formula	system	theory	remark	C-H distance in the transition state (breaking bond) [Å]	magnitude of the transition state's imaginary frequency (rigid slab) [cm-1]	net Bader charge on the adsorbate in the transition state [e]	zero-point correction to the forward barrier [eV]
the reaction Pt(CH3)3(Cp)* → Pt(cyclo[CCHCHCHCH])(CH3)3* + H* on Si-terminated PtSi(011) (axes b < a < c) precovered with 5.7 I per nm²	1.58 nm² cell	rev-vdW-DF2	the layer rearranges into a higher form than its reference, and a lower one may exist	1.69	806	-0.55	-0.15